According to r2SCAN meta-GGA, C2S [C2, monoclinic] has a valence-band hole effective mass at an angle of 16° to the reciprocal axis a* of 3.7 m₀, a hole band mass in a direction inclined at 16° to [001] of 20 m₀ and a b-axis hole mass m$_{h}$,b of 21 m₀. At the r2SCAN meta-GGA level, Sr$_{2}$CaAg [Cmcm, orthorhombic] shows an average Bader volume of Sr of 29.9 Å3, an average Bader volume of Ca of 40.5 Å3 and an average Bader volume of Ag of 59.4 Å3. According to HSE06 hybrid DFT, Pd7P2Te [I4/mmm] has a calculated energy gap of 0.00 eV. According to r2SCAN meta-GGA, SrHfF$_{6}$ [Cmme, orthorhombic] has an abs(C$_{Q}$) for Hf of 1730 MHz and a highest NQR transition frequency for Hf of 371 MHz. According to r2SCAN meta-GGA, Zr$_{2}$MoAl$_{3}$ [R-3m, rhombohedral] has a Re(ε) at 633 nm of -1.4 and an imaginary part of the dielectric function at 633 nm of 20. At the r2SCAN+rVV10 shifted to the HSE06 gap level, C$_{6}$H$_{8}$CuN$_{10}$O$_{2}$ [P2$_{1}$/c, monoclinic] shows a zero-frequency electronic refractive index of 1.71, an ε$_{∞}$ of 2.93, an index of refraction at 589 nm of 1.73, a Δn (long-wavelength limit) of 0.136, a birefringence at 589 nm of 0.139 and a V-number of 44. According to r2SCAN+rVV10, Ce$_{4}$MnBr$_{5}$ [C2/m, monoclinic] has a spacing between the uppermost valence band and the next one of like spin of 0.00 eV. According to r2SCAN meta-GGA, Mg$_{8}$Ni$_{2}$In [C2/m, monoclinic] has a ħω_p (intraband, unscreened) of 4.99 eV, a smallest eigenvalue of the unscreened plasma frequency tensor of 4.14 eV, a ħω of the lowest plasmon of 11.91 eV, a plasmonic quality factor −ε$_{1}$/ε$_{2}$ at 633 nm of 0.66, a solar absorptivity of the opaque material of 27 % and a fraction of daylight transmitted by a 10-nm-thick film of 17 %. At the r2SCAN meta-GGA level, Ce(SeO$_{3}$)$_{2}$ [P2$_{1}$/c, monoclinic] shows an O 2p orbital occupancy per atom of 4.8 and a centre of gravity of the occupied O 2p states with respect to the top of the valence band of -2.51 eV. According to r2SCAN+rVV10, C$_{10}$H$_{18}$O$_{7}$ [P2$_{1}$, monoclinic] has an electron effective mass m* of 8.80 m₀. At the r2SCAN meta-GGA level, Mg$_{2}$SnGeN$_{4}$ [Pmn2$_{1}$, orthorhombic] shows an electron effective mass m* of 0.21 m₀. According to r2SCAN meta-GGA, Zr3Ta2C5 [R-3m] has a Re(ε) at 633 nm of 4.0 and an imaginary part of the dielectric function at 633 nm of 5.9.